Simulation summary

When orthorhombic As2 Hg1 Sn1 in Pmn21 is calculated with PBEsol, the density is 6.832 g/cm³ and the mean distance to the nearest neighbour is 2.609 Å. When monoclinic C10H6In2F4N4 in C2/m is calculated with HSE06+D3, the density is 2.409 g/cm³, the mean distance to the nearest neighbour is 1.355 Å, the lattice constant a is 10.64 Å, the lattice constant b is 9.624 Å, the lattice constant c is 6.581 Å and the β of the conventional cell is 93.87 °. We ran PBEsol on trigonal Cr2 Ga1 In1 O8 in P-3m1 and found that its density is 3.922 g/cm³, its mean distance to the nearest neighbour is 1.759 Å, its lattice constant a is 5.414 Å, its lattice constant c is 6.949 Å and its mean distance from the Ga site to its 6 nearest neighbours is 1.949 Å. We ran r²SCAN on rhombohedral ordered Sn1.5Ge3.5C3 in R3m and found that its density is 6.010 g/cm³, its mean distance to the nearest neighbour is 2.086 Å, its lattice constant a is 3.359 Å, its lattice constant c is 79.44 Å and its mean distance from the C site to its 4 nearest neighbours is 1.993 Å. We ran r²SCAN on monoclinic Ge2 Hf1 N8 Si3 in Cc and found that its density is 5.109 g/cm³, its mean distance to the nearest neighbour is 1.769 Å, its lattice constant a is 8.050 Å, its lattice constant b is 14.19 Å, its lattice constant c is 5.921 Å and its β of the conventional cell is 91.42 °. We ran r²SCAN+D3(BJ) on rhombohedral Hf2 Pt1 S6 in R-3 and found that its density is 6.463 g/cm³, its mean distance to the nearest neighbour is 2.448 Å, its lattice constant a is 6.116 Å, its lattice constant c is 17.71 Å and its mean distance from the S site to its 3 nearest neighbours is 2.495 Å. We ran PBEsol on tetragonal Co2 Fe5 Pt1 in I-4m2 (remark: doubtful: the cells may differ in a second way, such as a distortion that only some of them made, so their differences needn't come from the stated change) and found that its density is 10.55 g/cm³ and its mean distance from the Pt site to its 12 nearest neighbours is 2.626 Å. When Cd3Sn4GeO8 in Pm (at 3 GPa) is calculated with rev-vdW-DF2, the density is 6.441 g/cm³ and the mean distance to the nearest neighbour is 2.101 Å. When cubic La1 Pd4 Zn1 in F-43m is calculated with r²SCAN, the density is 9.582 g/cm³, the mean distance to the nearest neighbour is 2.824 Å, the lattice constant a is 7.587 Å and the shortest distance from Pd to another atom is 2.664 Å. When tetragonal Ag5 As1 Sc1 in P4/mmm is calculated with r²SCAN, the density is 8.111 g/cm³, the mean distance to the nearest neighbour is 2.781 Å, the lattice constant a is 4.274 Å, the lattice constant c is 7.389 Å and the mean distance from the Ag site to its first shell of neighbours is 2.966 Å. We ran PBEsol on BeCd3SeTe3 in Amm2 and found that its density is 5.700 g/cm³, its mean distance to the nearest neighbour is 2.545 Å, its lattice constant a is 4.340 Å, its lattice constant b is 8.731 Å, its lattice constant c is 12.42 Å and its mean distance from the Cd site to its 4 nearest neighbours is 2.740 Å. We ran r²SCAN on TiTaMn4 in F-43m (remark: doubtful) and found that its density is 9.325 g/cm³, its mean distance to the nearest neighbour is 2.554 Å, its lattice constant a is 6.836 Å and its mean distance from the Mn site to its 6 nearest neighbours is 2.417 Å. We ran PBEsol on hexagonal B4 Cr1 Fe1 in P6/mmm and found that its density is 5.730 g/cm³, its mean distance to the nearest neighbour is 1.878 Å, its lattice constant a is 2.985 Å, its lattice constant c is 11.35 Å and its mean distance from the Fe site to its 12 nearest neighbours is 2.202 Å. When cubic tantalum in Fm-3m is calculated with r²SCAN, the density is 16.08 g/cm³, the mean distance to the nearest neighbour is 2.978 Å, the lattice constant a is 4.212 Å and the shortest distance from Ta to another atom is 2.978 Å. As measured, Ta (Im-3m) has a density of 16.6 g/cm³ (bulk). We ran PBEsol on tetragonal Al2 Co3 Si1 in P4/mmm (AFM stacking of FM (100) layers) and found that its density is 6.528 g/cm³ and its mean distance to the nearest neighbour is 2.390 Å. When cubic Ca8 Pt1 in Fm-3m is calculated with r²SCAN, the density is 2.407 g/cm³, the mean distance to the nearest neighbour is 3.063 Å, the lattice constant a is 11.25 Å and the mean distance from the Pt site to its 6 nearest neighbours is 2.802 Å. When ZrPt2Mg in P42/mmc is calculated with r²SCAN, the density is 12.04 g/cm³, the mean distance to the nearest neighbour is 2.828 Å and the mean distance from the Mg site to its first shell of neighbours is 2.951 Å. We ran PBEsol on cubic sodium uranate(V) in Pm-3m and found that its density is 6.663 g/cm³, its mean distance to the nearest neighbour is 2.303 Å, its lattice constant a is 4.254 Å and its mean distance from the Na site to its 12 nearest neighbours is 3.008 Å. Experiment gives NaUO3 (orthorhombic CaTiO3 type, Pnma) a density of 7.2 g/cm³ (X-ray density, X-ray powder diffraction). When AuF3 in C2/m is calculated with r²SCAN+D3(BJ), the density is 6.948 g/cm³, the mean distance to the nearest neighbour is 1.938 Å, the lattice constant a is 7.452 Å, the lattice constant b is 8.786 Å, the lattice constant c is 5.003 Å and the β of the conventional cell is 132.2 °. In the lab, AuF3 (hexagonal, P6122) shows a density of 6.75 g/cm³ (298 K). When orthorhombic ordered Mg0.25Hg0.75Se in Amm2 is calculated with r²SCAN, the density is 6.795 g/cm³ and the mean distance to the nearest neighbour is 2.631 Å. We ran r²SCAN on monoclinic Ba2 Bi4 Ca1 Na4 Sr1 in C2/m and found that its density is 5.405 g/cm³, its mean distance to the nearest neighbour is 3.231 Å, its lattice constant a is 19.21 Å, its lattice constant b is 5.283 Å, its lattice constant c is 9.153 Å and its β of the conventional cell is 118.4 °. When tetragonal Al1 Co2 Rh2 Ti2 Zn1 in P4mm is calculated with r²SCAN, the density is 8.131 g/cm³ and the mean distance to the nearest neighbour is 2.539 Å. When monoclinic S5 Se3 Sn2 Ti1 V1 in Pm is calculated with r²SCAN+D3(BJ), the density is 4.605 g/cm³, the mean distance to the nearest neighbour is 2.478 Å, the lattice constant a is 5.884 Å, the lattice constant b is 3.521 Å, the lattice constant c is 12.77 Å and the β of the conventional cell is 90.47 °. When tetragonal Sb2 Sc1 in P4/nmm is calculated with PBEsol, the density is 6.642 g/cm³, the mean distance to the nearest neighbour is 2.980 Å, the lattice constant a is 4.079 Å, the lattice constant c is 8.668 Å and the mean distance from the Sc site to its 9 nearest neighbours is 3.065 Å.